Crystal  Symmetry  System  Functional  Result
NbRuAu  Cmcm, no. 63  (100) surface plane, thickness t = 4.6 Å  PBEsol  workfunction 4.51 eV
Ba3Ga4Si2  C2/m, no. 12  Al atom occupying a Si lattice site (Al_Si), site fraction 1/6  SOGGA  density of electronic states g(E) within roughly 0.4 eV on either side of the Fermi level 0.528 states/eV per atom